Simulation summary

formula; space group; method; result
TlCuAsO4; C2/c; r2SCAN+U; "⟨q_Bader⟩(Tl) 0.80 e; ⟨q_Bader⟩(Cu) 1.23 e; ⟨q_Bader⟩(As) 2.79 e; ⟨q_Bader⟩(O) -1.20 e"
triclinic C24H22Cl2CoN6O2; P-1; r2SCAN+rVV10; "⟨q_Bader⟩(Co) 1.30 e; ⟨q_Bader⟩(C) 0.32 e; ⟨q_Bader⟩(O) -1.23 e; ⟨q_Bader⟩(N) -1.32 e; ⟨q_Bader⟩(H) 0.13 e; ⟨q_Bader⟩(Cl) -0.72 e"
hexagonal NiLaAs; P-6m2; r2SCAN meta-GGA; "⟨q_Bader⟩(La) 1.55 e; ⟨q_Bader⟩(Ni) -0.39 e; ⟨q_Bader⟩(As) -1.16 e"
rhombohedral Pb4Ni3La4; R3; r2SCAN meta-GGA; "⟨q_Bader⟩(La) 1.27 e; ⟨q_Bader⟩(Ni) -0.69 e; ⟨q_Bader⟩(Pb) -0.75 e"
trigonal Ag6Cs4S5; P31m; r2SCAN+rVV10; "⟨q_Bader⟩(Cs) 0.80 e; ⟨q_Bader⟩(Ag) 0.19 e; ⟨q_Bader⟩(S) -0.87 e"
monoclinic Ba6N3Br2Cl; C2/m; r2SCAN+rVV10; "⟨q_Bader⟩(Ba) 1.35 e; ⟨q_Bader⟩(N) -1.86 e; ⟨q_Bader⟩(Br) -0.82 e; ⟨q_Bader⟩(Cl) -0.85 e"
orthorhombic Ga3Cu; Immm; r2SCAN meta-GGA; "⟨q_Bader⟩(Cu) -0.40 e; ⟨q_Bader⟩(Ga) 0.13 e"
cubic Ru4YSb12; Im-3; r2SCAN meta-GGA; "⟨q_Bader⟩(Y) 1.76 e; ⟨q_Bader⟩(Ru) -0.54 e; ⟨q_Bader⟩(Sb) 0.03 e"
KTl2Zn2F7; I4/mmm; r2SCAN meta-GGA; "⟨q_Bader⟩(K) 0.90 e; ⟨q_Bader⟩(Tl) 0.87 e; ⟨q_Bader⟩(Zn) 1.51 e; ⟨q_Bader⟩(F) -0.81 e"
orthorhombic SnTa2Zr; Cmcm; r2SCAN meta-GGA; "⟨q_Bader⟩(Zr) 1.27 e; ⟨q_Bader⟩(Ta) 0.14 e; ⟨q_Bader⟩(Sn) -1.56 e"
cubic PtRhNb6; Pm-3; r2SCAN meta-GGA; "⟨q_Bader⟩(Nb) 0.66 e; ⟨q_Bader⟩(Rh) -1.79 e; ⟨q_Bader⟩(Pt) -2.14 e"
orthorhombic PdTe2Se4; Cmmm; r2SCAN+rVV10; "⟨q_Bader⟩(Pd) 0.31 e; ⟨q_Bader⟩(Te) 0.44 e; ⟨q_Bader⟩(Se) -0.30 e"
La2CoMnO6; C2/m; r2SCAN+U; "⟨q_Bader⟩(La) 2.16 e; ⟨q_Bader⟩(Co) 1.43 e; ⟨q_Bader⟩(Mn) 1.97 e; ⟨q_Bader⟩(O) -1.28 e"
C6H4INS2; P212121; r2SCAN+rVV10; "⟨q_Bader⟩(C) -0.08 e; ⟨q_Bader⟩(H) 0.10 e; ⟨q_Bader⟩(N) -1.39 e; ⟨q_Bader⟩(S) 0.98 e; ⟨q_Bader⟩(I) -0.50 e"
tetragonal IrYGe; P4/nmm; r2SCAN meta-GGA; "⟨q_Bader⟩(Y) 1.62 e; ⟨q_Bader⟩(Ir) -1.04 e; ⟨q_Bader⟩(Ge) -0.58 e"
monoclinic RhTa2S6; C2/m; r2SCAN+rVV10; "⟨q_Bader⟩(Rh) 0.32 e; ⟨q_Bader⟩(Ta) 2.07 e; ⟨q_Bader⟩(S) -0.74 e"
monoclinic NpCs5O5; C2/m; r2SCAN+U; "⟨q_Bader⟩(Cs) 0.66 e; ⟨q_Bader⟩(Np) 2.74 e; ⟨q_Bader⟩(O) -1.21 e"
monoclinic Sr2CmNbO6; P21/c; r2SCAN meta-GGA; "⟨q_Bader⟩(Sr) 1.61 e; average Bader charge of Cm 2.07 e; ⟨q_Bader⟩(Nb) 2.86 e; ⟨q_Bader⟩(O) -1.36 e"
C3H3LiMnO6; P213; r2SCAN+U+rVV10; "⟨q_Bader⟩(Li) 0.92 e; ⟨q_Bader⟩(Mn) 1.61 e; ⟨q_Bader⟩(H) 0.04 e; ⟨q_Bader⟩(C) 1.74 e; ⟨q_Bader⟩(O) -1.31 e"
monoclinic MnCaF6; C2/m; r2SCAN+U; "⟨q_Bader⟩(Ca) 1.73 e; ⟨q_Bader⟩(Mn) 2.31 e; ⟨q_Bader⟩(F) -0.67 e"
orthorhombic HfLaO2N; I212121; r2SCAN meta-GGA; "⟨q_Bader⟩(La) 2.05 e; ⟨q_Bader⟩(Hf) 2.55 e; ⟨q_Bader⟩(O) -1.41 e; ⟨q_Bader⟩(N) -1.78 e"
rhombohedral AuPd2Ge4; R-3m; r2SCAN meta-GGA; "⟨q_Bader⟩(Pd) -0.48 e; ⟨q_Bader⟩(Au) -0.53 e; ⟨q_Bader⟩(Ge) 0.37 e"
CrMnFeGe; F-43m; r2SCAN meta-GGA; "⟨q_Bader⟩(Cr) 0.47 e; ⟨q_Bader⟩(Mn) 0.33 e; ⟨q_Bader⟩(Fe) -0.19 e; ⟨q_Bader⟩(Ge) -0.62 e"
cubic Eu3Sb5O12; I-43m; r2SCAN meta-GGA; "⟨q_Bader⟩(Eu) 2.13 e; ⟨q_Bader⟩(Sb) 1.90 e; ⟨q_Bader⟩(O) -1.33 e"
orthorhombic Rh5Ta3; Cmmm; r2SCAN meta-GGA; "⟨q_Bader⟩(Ta) 1.40 e; ⟨q_Bader⟩(Rh) -0.84 e"
Ba2TaO3N; Immm; r2SCAN meta-GGA; "⟨q_Bader⟩(Ba) 1.51 e; ⟨q_Bader⟩(Ta) 2.82 e; ⟨q_Bader⟩(O) -1.39 e; ⟨q_Bader⟩(N) -1.69 e"
hexagonal CdK6O4; P63mc; r2SCAN meta-GGA; "⟨q_Bader⟩(K) 0.78 e; ⟨q_Bader⟩(Cd) 1.00 e; ⟨q_Bader⟩(O) -1.42 e"
orthorhombic Sn6Ni4La; Fmm2; r2SCAN meta-GGA; "⟨q_Bader⟩(La) 1.39 e; ⟨q_Bader⟩(Ni) -0.38 e; ⟨q_Bader⟩(Sn) 0.02 e"
monoclinic C6H8Cl2N2Pt; P2/c; r2SCAN+rVV10; "⟨q_Bader⟩(N) -1.08 e; ⟨q_Bader⟩(H) 0.26 e; ⟨q_Bader⟩(Pt) 0.66 e; ⟨q_Bader⟩(C) 0.10 e; ⟨q_Bader⟩(Cl) -0.58 e"
orthorhombic AlVZr; Imma; r2SCAN meta-GGA; "⟨q_Bader⟩(Zr) 1.06 e; ⟨q_Bader⟩(V) -0.21 e; ⟨q_Bader⟩(Al) -0.84 e"
monoclinic V16SiC4; C2/m; r2SCAN meta-GGA; "⟨q_Bader⟩(V) 0.58 e; ⟨q_Bader⟩(Si) -1.51 e; ⟨q_Bader⟩(C) -1.93 e"
tetragonal Al2InPd3; P4/mmm; r2SCAN meta-GGA; "⟨q_Bader⟩(Pd) -1.41 e; ⟨q_Bader⟩(In) 0.51 e; ⟨q_Bader⟩(Al) 1.87 e"